[r2SCAN+rVV10] Na3Tl3GeI8 [R-3m]: average second-order on-site IFC of Na atoms = 24 N/m, average second-order on-site IFC of Tl atoms = 25 N/m, average second-order on-site IFC of Ge atoms = 42 N/m, average second-order on-site IFC of I atoms = 33 N/m
[r2SCAN+rVV10] MgHgSe2 [Cm]: average second-order on-site IFC of Mg atoms = 77 N/m, average second-order on-site IFC of Hg atoms = 91 N/m, average second-order on-site IFC of Se atoms = 106 N/m
[r2SCAN+rVV10] CaSn(H2PO2)6 [R-3]: average second-order on-site IFC of Ca atoms = 140 N/m, average second-order on-site IFC of Sn atoms = 464 N/m, average second-order on-site IFC of H atoms = 153 N/m, average second-order on-site IFC of P atoms = 897 N/m, average second-order on-site IFC of O atoms = 344 N/m
[r2SCAN+rVV10] Zr2Br3Cl3 [P-62m]: average second-order on-site IFC of Zr atoms = 200 N/m, average second-order on-site IFC of Br atoms = 79 N/m, average second-order on-site IFC of Cl atoms = 87 N/m
[r2SCAN meta-GGA] MnRh2Se4 [Fd-3m]: average second-order on-site IFC of Mn atoms = 99 N/m, average second-order on-site IFC of Rh atoms = 241 N/m, average second-order on-site IFC of Se atoms = 156 N/m
[r2SCAN meta-GGA] BaRuSbO6 [P312]: average second-order on-site IFC of Ba atoms = 81 N/m, average second-order on-site IFC of Ru atoms = 590 N/m, average second-order on-site IFC of Sb atoms = 541 N/m, average second-order on-site IFC of O atoms = 215 N/m
[r2SCAN+rVV10] InGa2As3 [Cc]: average second-order on-site IFC of In atoms = 142 N/m, average second-order on-site IFC of Ga atoms = 148 N/m, average second-order on-site IFC of As atoms = 172 N/m
[r2SCAN meta-GGA] Be2Si2AsP3 [C2]: average second-order on-site IFC of Be atoms = 143 N/m, average second-order on-site IFC of Si atoms = 254 N/m, average second-order on-site IFC of As atoms = 212 N/m, average second-order on-site IFC of P atoms = 222 N/m